Simulation summary

Formula	Symmetry	Case	Theory	Remark	Result
Sr2CuWO6	C2/m	-	r²SCAN	-	shortest Sr nearest-neighbour distance 2.486 Å; maximum distance from Sr to its first-shell neighbors 2.758 Å
orthorhombic SrMoO3	-	ε_biax = -0.8% in the (001) plane	r²SCAN	doubtful	shortest Sr nearest-neighbour distance 2.705 Å
Sr2MnO3	C2/c	-	r²SCAN	not the ground state	shortest Sr nearest-neighbour distance 2.461 Å; maximum distance from Sr to its first-shell neighbors 2.762 Å